DFT results

compound; system; functional; remark; core-level Si 2p binding-energy shift (relative to the mean line inside the Si) [eV]
SiO2 on Si(001) (model 2); "Si atom (bonded to 4 Si at 2.35 to 2.36 Å; 9.2 Å into the Si from the interface) in a stack"; HSE06 ΔSCF; "atoms' shifts narrowly missed their lab check; one small model of the interface; the frozen core made Si's shifts 12% too large in test molecules"; 0.01